Crystal & Symmetry & Theory & Remark & Hole conductivity effective mass (directional harmonic mean) [mₑ] \\
\hline
monoclinic Li2CuVS3Se & Cm, No. 8 & HSEsol & doubtful & 1.290 \\